We ran r²SCAN on cubic B3 Ca5 N6 [#229] and found that its 450 nm reflectance is 11 %, its 550 nm reflectance is 9 %, its 633 nm reflectance is 8 % and its 650 nm reflectance is 7 %. When monoclinic Al1 O8 Tl1 V2 [#12] is calculated with r²SCAN, the C46 is -1.0 GPa. When cubic Co1 H3 Yb1 [#221] is calculated with r²SCAN, the size of the spin moment per cobalt atom with spin-orbit interaction included is 1.33 μB. When monoclinic As2 Pd7 Se2 [#12] is calculated with r²SCAN, the volume per atom is 17.4 Å3/atom. We ran r²SCAN on rhombohedral Al1 Cr1 Fe1 Mn1 [#160] and found that its ΔEf is -0.01 eV/atom. When hexagonal barium chloroarsenate [#176] is calculated with r²SCAN, the band gap pressure coefficient is 67.9 meV/GPa, the calculated derivative of the band gap with respect to ln V is -4.04 eV, the calculated hydrostatic deformation potential of the lowest direct gap (dE/d ln V) is -3.96 eV and the bulk modulus −V(∂P/∂V) is 59.5 GPa. When Rb2ThBr2Cl4 [I4/mmm] is calculated with r2SCAN+rVV10, the Br 4p-band center vs. VBM (occupied states) is -0.83 eV, the electron occupation of the 3p subshell per chlorine atom is 5.5 and the Cl 3p-band center vs. VBM (occupied states) is -1.37 eV. When monoclinic Bi1 Ga1 Te3 [#11] is calculated with r2SCAN+rVV10 (remark: elastically unstable), the ρ is 6.01 g/cm³. When MgPtO2 [Cmmm] is calculated with r²SCAN, the 450 nm reflectance is 36 %, the 550 nm reflectance is 50 %, the 633 nm reflectance is 62 % and the 650 nm reflectance is 63 %. When TiSbTe4 [C2/m] is calculated with r2SCAN+rVV10, the σ_abs/V for a small spherical nanoparticle in water at λ = 400–700 nm is 12 μm²/μm³ and the σ_abs/V for a small spherical nanoparticle in water at λ = 700–1350 nm is 5.9 μm²/μm³. When tetragonal Au1 Co2 Ti3 [#123] is calculated with r²SCAN, the unscreened free-electron (Drude) plasma energy is 4.15 eV, the smallest eigenvalue of the unscreened plasma frequency tensor is 3.37 eV, the position of the lowest plasmon resonance is 14.05 eV, the absorptance averaged over the solar spectrum in the opaque limit is 44 %, the daylight transmission at 10 nm thickness is 29 % and the bandwidth of hyperbolic dispersion is 0.00 eV. We ran r²SCAN on orthorhombic P2 Sr1 Zn1 [#62] and found that its volume per atom is 21.1 Å3/atom. When hexagonal Ba1 Ir3 Zn2 [#191] is calculated with r²SCAN, the volume per atom is 18.1 Å3/atom. We ran r²SCAN on tetragonal Ag2 Al6 Ba1 [#123] and found that its 450 nm reflectance is 76 %, its 550 nm reflectance is 74 %, its 633 nm reflectance is 72 % and its 650 nm reflectance is 72 %. When monoclinic P2 S7 [#14] is calculated with r2SCAN+rVV10, the average partial charge on phosphorus by Bader partitioning is 1.61 e and the average partial charge on sulfur by Bader partitioning is -0.46 e. We ran r²SCAN on monoclinic Ga2 Mn1 Pd3 [#10] and found that its average partial charge on manganese by Bader partitioning is 0.86 e, its average partial charge on palladium by Bader partitioning is -0.65 e and its average partial charge on gallium by Bader partitioning is 0.54 e. We ran r²SCAN on tetragonal Ti2 W1 Zn1 [#123] and found that its EFG Vzz (Zn) is 1.24 ×10²¹ V/m², its ηQ(Zn) is 0.00, its magnitude of CQ(Zn) is 3.65 MHz and its highest nuclear quadrupole resonance frequency of zinc is 1.09 MHz. We ran r²SCAN on monoclinic Ge2 Hf2 Ir1 [#12] and found that its 450 nm reflectance is 50 %, its 550 nm reflectance is 50 %, its 633 nm reflectance is 50 % and its 650 nm reflectance is 50 %. When hexagonal Cu4 La1 Pd1 [#187] is calculated with r²SCAN, the ΔEf is -0.28 eV/atom. When rhombohedral Ga1 Se3 Te4 Y8 [#166] is calculated with r2SCAN+rVV10, the 450 nm reflectance is 25 %, the 550 nm reflectance is 28 %, the 633 nm reflectance is 35 % and the 650 nm reflectance is 37 %. When orthorhombic Ca2 Ga1 [#62] is calculated with r²SCAN, the C44 is 21.7 GPa, the C55 is 12.4 GPa and the C66 is 24.7 GPa. We ran r²SCAN on Rh2SnGe [P21/c] and found that its volume per atom is 16.8 Å3/atom. We ran r²SCAN on monoclinic F8 Fr2 Mg3 [#12] and found that its b-axis electron effective mass is 0.39 m₀, its electron mass 2° off the c-axis is 0.42 m₀ and its mn* at 2° to the bc-plane normal is 0.78 m₀. When tetragonal Bi1 Ir1 Zn1 [#139] is calculated with r²SCAN, the magnitude of CQ(Bi) is 115 MHz and the highest nuclear quadrupole resonance frequency of bismuth is 19.2 MHz. When monoclinic C9H8MnO6 [#4] is calculated with r2SCAN+rVV10 shifted to the HSE06 gap, the n (λ = 589 nm, E at 46° to a) is 1.70, the real part of the refractive index for E ∥ b at 589 nm is 1.72 and the principal index of refraction at λ = 589 nm with vibration direction 44° from c is 1.84. When rhombohedral K3 O6 Pt2 [#148] is calculated with r²SCAN, the Pt-5d N(EF) per eV per Pt atom is 0.44 and the O-2p N(EF) per eV per O atom is 0.23. We ran r²SCAN on orthorhombic In1 Li1 Sr1 [#74] and found that its EFG Vzz (Li) is 0.16 ×10²¹ V/m², its ηQ(Li) is 0.03, its magnitude of CQ(Li) is 0.159 MHz, its highest nuclear quadrupole resonance frequency of lithium is 0.080 MHz, its EFG Vzz (Sr) is 1.80 ×10²¹ V/m² and its ηQ(Sr) is 0.50. When orthorhombic Au1 La6 Zn2 [#69] is calculated with r²SCAN, the worst-axis ρ0λ is 30.0 ×10⁻¹⁶ Ω m² and the degree of transport spin polarisation is 9 %. When triclinic In2 Pd13 [#2] is calculated with r²SCAN, the dNN(Pd–In) is 2.74 Å and the nearest-neighbour spacing d(Pd–Pd) is 2.76 Å. We ran r2SCAN+rVV10 on monoclinic Ag2 Au1 Fr1 S2 [#12] and found that its energy above hull (E_hull) is 5 meV per atom, its ρ is 6.66 g/cm³ and its E_form (SOC) is -0.489 eV/atom. When tetragonal Br2 Cu1 Fr1 [#84] is calculated with r2SCAN+rVV10 shifted to the HSE06 gap, the long-wavelength index of refraction is 1.65, the electronic contribution to the dielectric constant is 2.71, the refractive index at 589 nm is 1.68, the optical birefringence (λ → ∞) is 0.007, the birefringence at a wavelength of 589 nm is 0.007 and the Abbe no. is 26. When tetragonal C1 Gd2 Ge2 Sc2 [#139] is calculated with r²SCAN, the worst-axis ρ0λ is 231 ×10⁻¹⁶ Ω m².